Calculated properties

1. bare GaN(10-10), C atom (bonded to 3 F and C; one of 2 alike) of intact adsorbed hexafluoroacetylacetone (enol), coverage 1.01 per nm²: r2SCAN ΔSCF on r2SCAN+rVV10 geometries (remark: its lab check passed, but had no case like this; at best metastable, as a reacted form is lower; less sure, as electrons probably drifted into a level that the hole pulls down) C 1s binding energy (referenced to the vacuum level of the adsorbate-free surface, calibrated to one measured line) 296.92 eV
2. hydroxyl-free, siloxane-reconstructed α-quartz SiO2(0001) surface, C atom (in C2H6N; bonded to 3 H and N; one of 2 alike) of the adsorbed product of the step SiMe3(NMe2) → SiMe3* + NMe2*, coverage 0.70 per nm²: r2SCAN ΔSCF on r2SCAN+rVV10 geometries (remark: its lab check passed, but had no case like this; the product may have lower forms) C 1s binding energy (referenced to the vacuum level of the adsorbate-free surface, calibrated to one measured line) 291.07 eV
3. bare anatase TiO2(101), C atom (bonded to 3 H and Al; C-Al 1.97 Å) of intact adsorbed AlMe2Cl, coverage 0.86 per nm²: r2SCAN ΔSCF on r2SCAN+rVV10 geometries (remark: its lab check passed, but had no case like this) C 1s binding energy (referenced to the vacuum level of the adsorbate-free surface, calibrated to one measured line) 288.31 eV
4. hydroxylated (010) surface of β-Ga2O3 with OH densities of 5.8 nm⁻² (terminal) and 5.8 nm⁻² (bridging), C atom (in C9H21O3Ti; bonded to H, O and 2 C; C-O 1.41 Å, C-C 1.52 Å) of the adsorbed product of the step O-H* + Ti(OiPr)4 → O-Ti(OiPr)3* + iPrOH, coverage 0.73 per nm²: r2SCAN ΔSCF on r2SCAN+rVV10 geometries (remark: its lab check passed, but had no case like this; the product may have lower forms) C 1s binding energy (referenced to the vacuum level of the adsorbate-free surface, calibrated to one measured line) 291.97 eV
5. O(2×2)/Ru(0001) surface with hcp-site O at 1/4 ML coverage, C atom (bonded to H and 2 C, and to Ru of the surface; one of 2 alike) of intact adsorbed Pt(MeCp)Me3, coverage 0.99 per nm²: RPBE ΔSCF on r2SCAN+rVV10 geometries (remark: its lab check passed, but had no case like this; partly dissociated, with a bond stretched by over 18%) BE(C 1s) relative to the Fermi edge with single-line experimental calibration 283.43 eV
6. HfO2(-111) (monoclinic, hydroxylated, 2.3 terminal OH + 2.3 bridging OH + 2.3 H2O per nm²), C atom (bonded to 2 O and C) of intact adsorbed acetic acid, coverage 0.76 per nm²: r2SCAN ΔSCF on r2SCAN+rVV10 geometries (remark: its lab check passed, but had no case like this; at best metastable, as a reacted form is lower; less sure, as electrons probably drifted into a level that the hole pulls down) C 1s binding energy (referenced to the vacuum level of the adsorbate-free surface, calibrated to one measured line) 294.15 eV
7. AlN (0001) face with adsorbed fluorine (F/top-layer Al atomic ratio = 0.75), C atom (in C3H9Si; bonded to 3 H and Si; one of 3 alike) of reacted SiMe3Cl (split into C3H9Si (on F) and Cl (on Al)), coverage 1.00 per nm²: HSE06 ΔSCF on r2SCAN+rVV10 geometries (remark: its lab check passed, but had no case like this; the slab has an unscreened polarization field; the slab's own field lowers the top's lines by roughly 0.55 eV against the substrate's; other products may be lower) C 1s binding energy (referenced to the vacuum level of the adsorbate-free surface, calibrated to one measured line) 289.36 eV
8. bare (100) face of TiN, C atom (in C2H5; bonded to 2 H and C, and to Ti of the surface) of the adsorbed product of the step AlEt3 → AlEt2* + Et*, coverage 0.86 per nm²: RPBE ΔSCF on r2SCAN+rVV10 geometries (remark: its lab check passed, but had no case like this; the product may have lower forms) BE(C 1s) relative to the Fermi edge with single-line experimental calibration 283.31 eV
9. adsorbate-free Cu (111) facet, C atom (in C6H5CoO; bonded to H, 2 C and Co; one of 5 alike) of the adsorbed product of the step CoCp(CO)2 → Co(C5H5)(CO)* + CO*, coverage 1.14 per nm²: PBEsol ΔSCF on r2SCAN+rVV10 geometries (remark: its lab check passed, but had no case like this; not fully relaxed in its magnetic state; the product may have lower forms) BE(C 1s) relative to the Fermi edge with single-line experimental calibration 284.36 eV
10. bare Al(111), C atom (in C12H10Co2O6; bonded to O and Co; one of 4 alike) of reacted dicobalt hexacarbonyl tert-butylacetylene (rearranged), coverage 0.91 per nm²: RPBE ΔSCF on r2SCAN+rVV10 geometries (remark: its lab check passed, but had no case like this; other products may be lower) BE(C 1s) relative to the Fermi edge with single-line experimental calibration 286.31 eV
11. adsorbate-free W (110) facet, C atom (in C11H10Co2O5; bonded to O and Co, and to 3 W of the surface; one of 3 alike) of the adsorbed product of the step CCTBA → CO* + C11H10Co2O5* (CCTBA dissociates at its Co-C bond), coverage 0.88 per nm²: r2SCAN ΔSCF on r2SCAN+rVV10 geometries (remark: its lab check passed, but had no case like this; the product may have lower forms) BE(C 1s) relative to the Fermi edge with single-line experimental calibration 284.78 eV
12. clean Ge(100)-p(2×2) surface with asymmetric dimers, C atom (bonded to 3 H and C) of intact adsorbed BuSH, coverage 0.78 per nm²: r2SCAN ΔSCF on r2SCAN+rVV10 geometries (remark: its lab check passed, but had no case like this) C 1s binding energy (referenced to the vacuum level of the adsorbate-free surface, calibrated to one measured line) 289.61 eV
13. clean NiSi(010) surface (indexed in Pnma with b as the shortest axis), C atom (bonded to 3 H and C; one of 3 alike) of intact adsorbed tBuOH, coverage 0.89 per nm²: r2SCAN ΔSCF on r2SCAN+rVV10 geometries (remark: its lab check passed, but had no case like this; the thin slab distorts; the surface is metastable, as it has a lower form; the hole is probably overscreened in this small cell) BE(C 1s) relative to the Fermi edge with single-line experimental calibration 285.42 eV
14. Si(100)-(2×1):H,NH2 with one of each on every dimer and all NH2 along the same edge of the row, C atom (in C2H6In; bonded to 3 H and In; one of 2 alike) of the adsorbed product of the step N-H* + InMe3 → N-InMe2* + CH4, coverage 0.85 per nm²: PBEsol ΔSCF on r2SCAN+rVV10 geometries (remark: its lab check passed, but had no case like this; the product may have lower forms) C 1s binding energy (referenced to the vacuum level of the adsorbate-free surface, calibrated to one measured line) 288.04 eV
15. hydroxylated monoclinic ZrO2(001), with 7.5 bridging OH per nm², C atom (in C7H11HfN; bonded to 3 H and N; one of 2 alike) of the adsorbed product of the step O-H* + O-Hf(C5H5)(NMe2)2* → (O)2Hf(C5H5)(NMe2)* + HNMe2 (earlier: HfCp(NMe2)3 binds at O-H and loses NMe2 as HNMe2), coverage 0.93 per nm²: r2SCAN ΔSCF on r2SCAN+rVV10 geometries (remark: its lab check passed, but had no case like this; the product may have lower forms) C 1s binding energy (referenced to the vacuum level of the adsorbate-free surface, calibrated to one measured line) 290.32 eV
16. zinc-blende ZnS(110) at one H2S per top Zn, of which 1/3 have split into SH and H, C atom (in C2H6S; bonded to 3 H and C) of reacted EtSH (bonded to the surface, from which H2S came loose), coverage 0.82 per nm²: PBEsol ΔSCF on r2SCAN+rVV10 geometries (remark: its lab check passed, but had no case like this; the surface is metastable, as it has a lower form; other products may be lower) C 1s binding energy (referenced to the vacuum level of the adsorbate-free surface, calibrated to one measured line) 290.04 eV
17. adsorbate-free Pd (111) facet, C atom (in C5H5; bonded to H and 2 C, and to Pd of the surface; one of 5 alike) of reacted MgCp2 (split into C5H5Mg (on Pd) and C5H5 (on Pd)), coverage 0.95 per nm²: PBEsol ΔSCF on r2SCAN+rVV10 geometries (remark: its lab check passed, but had no case like this; other products may be lower) BE(C 1s) relative to the Fermi edge with single-line experimental calibration 284.17 eV
18. bare InP(110), C atom (in C2H5; bonded to 3 H and C) of the adsorbed product of the step ZnEt2 → ZnEt* + Et*, coverage 0.68 per nm²: HSE06 ΔSCF on r2SCAN+rVV10 geometries (remark: its lab check passed, but had no case like this; the product may have lower forms) C 1s binding energy (referenced to the vacuum level of the adsorbate-free surface, calibrated to one measured line) 289.20 eV
19. adsorbate-free Ir (111) facet, C atom (bonded to H, 2 C and Hf) of intact adsorbed HfCp(NMe2)3, coverage 0.98 per nm²: r2SCAN ΔSCF on r2SCAN+rVV10 geometries (remark: its lab check passed, but had no case like this; partly dissociated, with a bond stretched by over 18%) BE(C 1s) relative to the Fermi edge with single-line experimental calibration 283.66 eV
20. Si0.5Ge0.5(100), with OH on each dimer's Si and H on its Ge, on alternate sides of the row, C atom (in C8H25HfN4; bonded to 3 H and N; C-N 1.44 Å; one of 6 alike) of reacted Hf(NMe2)4 (turned into C8H25HfN4 (with H from the slab, on O)), coverage 0.82 per nm²: PBEsol ΔSCF on r2SCAN+rVV10 geometries (remark: its lab check passed, but had no case like this; one random arrangement of the alloy; other products may be lower) C 1s binding energy (referenced to the vacuum level of the adsorbate-free surface, calibrated to one measured line) 290.21 eV
21. hydroxyl-terminated hexagonal La2O3(0001) with a surface OH density of 10.0 nm⁻², C atom (in CHO2; bonded to H and 2 O) of reacted HCOOH (split into CHO2 (on La) and H (on O)), coverage 0.83 per nm²: HSE06 ΔSCF on r2SCAN+rVV10 geometries (remark: its lab check passed, but had no case like this; one of several forms of this termination; the surface is metastable, as it has a lower form; other products may be lower; a little less sure, as it converged slowly) C 1s binding energy (referenced to the vacuum level of the adsorbate-free surface, calibrated to one measured line) 292.16 eV
22. bare a-Al2O3, C atom (in CH3; bonded to 3 H, and to Al of the surface) of reacted GaMe3 (split into C2H6Ga (on O) and CH3 (on Al)), coverage 0.90 per nm²: HSE06 ΔSCF on r2SCAN+rVV10 geometries (remark: its lab check passed, but had no case like this; one small patch, and a learned potential made the glass; other products may be lower) C 1s binding energy (referenced to the vacuum level of the adsorbate-free surface, calibrated to one measured line) 288.84 eV
23. clean C54-TiSi2(001), C atom (bonded to 3 F, and to Si of the surface) of intact adsorbed CF3, coverage 0.64 per nm²: PBEsol ΔSCF on r2SCAN+rVV10 geometries (remark: its lab check passed, but had no case like this; the thin slab distorts; the surface is metastable, as it has a lower form) BE(C 1s) relative to the Fermi edge with single-line experimental calibration 290.53 eV
24. adsorbate-free Rh (111) facet, C atom (bonded to 3 H and C; one of 2 alike) of intact adsorbed HNEt2, coverage 1.01 per nm²: RPBE ΔSCF on r2SCAN+rVV10 geometries (remark: its lab check passed, but had no case like this) BE(C 1s) relative to the Fermi edge with single-line experimental calibration 284.68 eV